{"compound": "Ni3RhPt4", "space_group": "I4/mmm", "method": "r2SCAN", "nickel 3d density of states at the Fermi energy per eV per nickel atom": 1.19, "rhodium 4d density of states at the Fermi energy per eV per rhodium atom": 1.90, "platinum 5d density of states at the Fermi energy per eV per platinum atom": 0.80}
{"compound": "MgPo (magnesium polonide)", "space_group": "F-43m, cubic", "method": "r2SCAN + SOC", "Δ_SO [eV]": 2.58, "spin splitting of the valence band [meV]": 0.00, "conduction-electron spin splitting [meV]": 0.00}
{"compound": "TlBeGaBr₄", "space_group": "P2₁/m, monoclinic", "method": "r2SCAN+rVV10", "ΔH_f [eV/atom]": -0.92}
{"compound": "MgPtO₃", "space_group": "Cmcm, orthorhombic", "method": "r2SCAN", "average partial charge on magnesium by Bader partitioning [e]": 1.78, "average partial charge on platinum by Bader partitioning [e]": 1.55, "average partial charge on oxygen by Bader partitioning [e]": -1.11}
{"compound": "Zr3Rh5", "space_group": "Cmmm", "method": "r2SCAN", "interband ε_2 averaged over 800–2500 nm": 41}
{"compound": "La₂Au₂Al", "space_group": "C2/m, monoclinic", "method": "r2SCAN", "net spin moment with SOC [μB per formula unit]": 0.27}
{"compound": "Ca₂Co₂Ir₃B₄", "space_group": "Fmmm, orthorhombic", "method": "r2SCAN", "volume [A^3/atom]": 12.8}
{"compound": "SnGe₂O₄", "space_group": "P4₂/mbc, tetragonal", "method": "r2SCAN", "occupation n_5s per Sn atom": 0.6, "DOS-weighted average of E − E_VBM over occupied Sn 5s states [eV]": -8.34, "occupation n_5p per Sn atom": 0.9, "DOS-weighted average of E − E_VBM over occupied Sn 5p states [eV]": -5.70, "occupation n_4s per Ge atom": 1.6, "DOS-weighted average of E − E_VBM over occupied Ge 4s states [eV]": -5.13}